According to r2SCAN, YbMg2Nb6O11 (P-3m1) has an energy of formation of -2.69 eV/atom.
At the r2SCAN level, the (211) face of CaTa3ON5 (P1) shows a surface energy of 1.44 J/m2.
At the r²SCANh level, MgZnIn4Ge2N8 (Pm) shows a theoretical least direct gap of 1.85 eV and a density of 6.26 g/cm³.
According to r²SCAN, harmonic, Ni3BeZn2 (P4/mmm) has a highest phonon at Γ without the LO shift by r2SCAN of 495 cm⁻¹ and a mean phonon frequency by r2SCAN of 236 cm⁻¹.